First-principles data

r2SCAN gives Ru2Pt (I4/mmm, No. 139) an electron occupation of the 4d subshell per ruthenium atom of 7.1, a ruthenium 4d band centre (filled states only, Fermi level at zero) of -3.21 eV, an electron occupation of the 5d subshell per platinum atom of 8.8 and a platinum 5d band centre (filled states only, Fermi level at zero) of -3.98 eV.
r2SCAN gives HfGaGe (Cmcm, No. 63) an electron occupation of the 4s subshell per germanium atom of 1.3, a germanium 4s band centre (filled states only, Fermi level at zero) of -8.84 eV, an electron occupation of the 4p subshell per germanium atom of 2.7 and a germanium 4p band centre (filled states only, Fermi level at zero) of -3.54 eV.
r2SCAN predicts that La3Mg3IrPd2 (P-62m, No. 189) has an electron occupation of the 4d subshell per palladium atom of 9.3 and a palladium 4d band centre (filled states only, Fermi level at zero) of -3.39 eV.
r2SCAN gives ScRh6Ir (P4/mmm, No. 123) an electron occupation of the 3d subshell per scandium atom of 1.8, a scandium 3d band centre (filled states only, Fermi level at zero) of -2.65 eV, an electron occupation of the 4d subshell per rhodium atom of 8.2, a rhodium 4d band centre (filled states only, Fermi level at zero) of -2.92 eV, an electron occupation of the 5d subshell per iridium atom of 7.8 and an iridium 5d band centre (filled states only, Fermi level at zero) of -3.67 eV.
r2SCAN predicts that Sc4Rh2AuIn (R-3m, No. 166) has an electron occupation of the 3d subshell per scandium atom of 1.8, a scandium 3d band centre (filled states only, Fermi level at zero) of -2.25 eV, an electron occupation of the 4d subshell per rhodium atom of 8.4, a rhodium 4d band centre (filled states only, Fermi level at zero) of -2.47 eV, an electron occupation of the 5d subshell per gold atom of 9.5 and a gold 5d band centre (filled states only, Fermi level at zero) of -5.51 eV.
r2SCAN predicts that WMo2MnB4 (Amm2, No. 38) has an electron occupation of the 2p subshell per boron atom of 2.5 and a boron 2p band centre (filled states only, Fermi level at zero) of -5.58 eV.
r2SCAN predicts that NbMnPd14 (P4/mmm, No. 123) has an electron occupation of the 4d subshell per niobium atom of 3.8, a niobium 4d band centre (filled states only, Fermi level at zero) of -3.39 eV, an electron occupation of the 3d subshell per manganese atom of 5.4, a manganese 3d band centre (filled states only, Fermi level at zero) of -2.97 eV, an electron occupation of the 4d subshell per palladium atom of 9.3 and a palladium 4d band centre (filled states only, Fermi level at zero) of -2.69 eV.
r2SCAN predicts that Sr3Au3Sn2 (Cmcm) has an electron occupation of the 5d subshell per gold atom of 9.7, a gold 5d band centre (filled states only, Fermi level at zero) of -4.63 eV, an electron occupation of the 5s subshell per tin atom of 1.7, a tin 5s band centre (filled states only, Fermi level at zero) of -7.32 eV, an electron occupation of the 5p subshell per tin atom of 3.5 and a tin 5p band centre (filled states only, Fermi level at zero) of -2.41 eV.